First-principles data

GGA-PBEsol gives a Li_Si center in orthorhombic silicon(IV) sulfide (1 in 12) (remark: doubtful: it includes the strain energy of another functional's geometry) a substitution energy of 1.96 eV.
r²SCAN predicts that the VTaO4 (010) surface [No. 14] (9.4 Å film) has a γ_surf of 1.31 J m-2.
GGA-PBEsol predicts that Sn substituting for Ga in MoMnGaC [P-3m1] (1 in 8) has an a-axis lattice constant of 2.965 Å, a c of 12.71 Å, a mean dopant-site bond length (CN = 12) of 2.850 Å and a change in cell volume per atom of 1.390 %.
MACE-MPA-0 (machine-learned potential) gives the ScTiNi2 (110) surface [No. 123] (8.5 Å film) a γ_surf of 1.27 J m-2.
HSE gives Cs2CuNbS4 [No. 70] a volume of 31.9 Å3/atom.
rMS-RPBEl predicts that 2H-TaSe2 [P63/mmc] has a mean density of states in a window of roughly ±0.4 eV centred on E_F of 0.632 states/eV per atom.
r²SCAN gives the CaCuSb (11-20) surface [No. 194] (8.8 Å film) a conduction band minimum below the vacuum level of 3.03 eV.
GGA-PBEsol gives the Ru2GeSn (110) surface [No. 123] (4.4 Å film) a calculated band gap E_g of 0.00 eV.
BLYP predicts that a neutral K_Pb center in KPbP [No. 186] (24-atom cell, from the pure elements) (remark: doubtful: it includes the strain energy of another functional's geometry) has a defect formation enthalpy ΔH_f of 1.32 eV.
HSE predicts that Ba2SrTi2O7 [No. 65] has a mixing energy relative to Sr3Ti2O7 and Ba3Ti2O7 in the I4/mmm structure of 8.703 meV/atom.
GLLB-SC gives a two-dimensional (2D) nanosheet of ε-indium(II) selenide (1 layer) a m_e* of 0.20 m_e.
SCAN+rVV10 gives the (110) surface of Bi2SeO6 [Ccce] (5.3 Å film) an ionization potential of 6.68 eV.
PET-OMAD-S (machine-learned potential) predicts that BeCdSnPbAs4 [No. 5] has a volume of 25.4 Å3/atom.
TM predicts that TbCu4In [No. 216] has a mean density of states in a window of roughly ±0.4 eV centred on E_F of 0.684 states/eV per atom, a spin polarization P close to the Fermi level of -71.03 % and a maximum spin magnetic moment on a single atom of 5.761 μB.
HSE gives Pt substituting for Pd (site 1 of 2) in RhPd3 [I4/mmm] (1 in 24) (remark: doubtful: it includes the strain energy of another functional's geometry) a substitution energy of -0.10 eV.
r2SCAN-L gives Pt substituting for Ti in NiAs-type TiSe [P63/mmc] (1 in 18) a mean density of states in a window of roughly ±0.4 eV centred on E_F of 0.780 states/eV per atom.